DFT results

Task: estimate the r2SCAN meta-GGA result for the (001) facet of orthorhombic SrNiAl$_{2}$ (space group Cmcm, orthorhombic) (10.7 Å slab).
Answer: mean nearest-neighbour (NN) spacing 2.568 Å, slab thickness between the outermost nuclei 9.397 Å and minimum nearest-neighbour distance 2.383 Å

Q: What does HSE06 hybrid DFT give for Mo substituting for Nb in NbRu2Al (space group Fm-3m) (1 in 8)?
A: The electronic DOS in a window of about ±0.4 eV centered on the Fermi energy is 0.160 states/eV per atom.